We ran HSE06 on r²SCAN geometries on a Ga atom (bonded to 4 O; 3.55 Å from the defect) at an O vacancy (charge 0; the missing O was bonded to 2 In, 1 Ga and 1 Zn; nearest metals Zn at 1.8 Å, In at 1.9 Å, In at 2.7 Å, Ga at 3.3 Å and Ga at 3.5 Å) in melt-quenched amorphous InGaZnO₄ (quench rate 270 K/ps) (remark: such values missed their lab check; a learned potential made the glass; includes a lasting rearrangement of the glass) and found that its NQCC C_Q for Ga-71 is -9.3 MHz.